Simulation summary

With r2SCAN meta-GGA, we obtain for a Zn atom (bonded to 4 O at 1.86 to 2.04 Å) in low-density a-InGaZnO<sub>4</sub> (ρ = 5.53 g/cm³) (sample 8, generated by quenching, no defect introduced) (remark: such values missed their lab check; a learned potential made the glass) a C_Q (e²qQ/h) of ⁶⁷Zn of -27.3 MHz and an EFG asymmetry parameter η of 0.64.